Calculated properties

Formula, Space group, Theory, Result
zabuyelite (Li2CO3), C2/c, r2SCAN + spin-orbit coupling, valence spin splitting 0.00 meV; valence spin splitting coefficient α 0.00 eV Å; conduction spin splitting 0.00 meV; conduction spin splitting coefficient α 0.00 eV Å
tetragonal Rb2ScInTe4 (rubidium scandium indium telluride), "I-42m, tetragonal", r2SCAN + spin-orbit coupling, valence spin splitting 97 meV; conduction spin splitting 2 meV
tetragonal K3Zn2HF6, "I4/mmm, tetragonal", r2SCAN + spin-orbit coupling, valence spin splitting 0.00 meV; valence spin splitting coefficient α 0.00 eV Å; conduction spin splitting 0.00 meV; conduction spin splitting coefficient α 0.00 eV Å
orthorhombic strontium metasilicate, "P212121, orthorhombic", r2SCAN + spin-orbit coupling, valence spin splitting 3 meV; conduction spin splitting 0.00 meV
LiReO4, P-1, r2SCAN + spin-orbit coupling, valence spin splitting 0.00 meV; valence spin splitting coefficient α 0.00 eV Å; conduction spin splitting 0.00 meV; conduction spin splitting coefficient α 0.00 eV Å
hexagonal indium sesquitelluride, "P61, hexagonal", r2SCAN + spin-orbit coupling, valence spin splitting 0.00 meV; valence spin splitting coefficient α 0.11 eV Å; conduction spin splitting 0.00 meV
orthorhombic BaGeN2, "Cmce, orthorhombic", r2SCAN + spin-orbit coupling, valence spin splitting 0.00 meV; valence spin splitting coefficient α 0.00 eV Å; conduction spin splitting 0.00 meV; conduction spin splitting coefficient α 0.00 eV Å
tetragonal CuMg30NbO32 (copper magnesium niobium oxide), "P4/mmm, tetragonal", r2SCAN + spin-orbit coupling, valence spin splitting 0.00 meV; valence spin splitting coefficient α 0.00 eV Å; conduction spin splitting 0.00 meV; conduction spin splitting coefficient α 0.00 eV Å
monoclinic TeSeI2, "Cm, monoclinic", r2SCAN + spin-orbit coupling, valence spin splitting 270 meV; conduction spin splitting 160 meV; conduction spin splitting coefficient α 2.0 eV Å
triclinic C14H15N3O4S, "P-1, triclinic", r2SCAN + spin-orbit coupling, valence spin splitting 0.00 meV; valence spin splitting coefficient α 0.00 eV Å; conduction spin splitting 0.00 meV; conduction spin splitting coefficient α 0.00 eV Å
CsIn2Cl3, Pmc21, r2SCAN + spin-orbit coupling, valence spin splitting 7 meV; conduction spin splitting 0.00 meV; conduction spin splitting coefficient α 0.05 eV Å
trigonal Sr3Mg2Cu2As4 (strontium magnesium copper arsenide), "P-3m1, trigonal", r2SCAN + spin-orbit coupling, valence spin splitting 0.00 meV; valence spin splitting coefficient α 0.00 eV Å; conduction spin splitting 0.00 meV; conduction spin splitting coefficient α 0.00 eV Å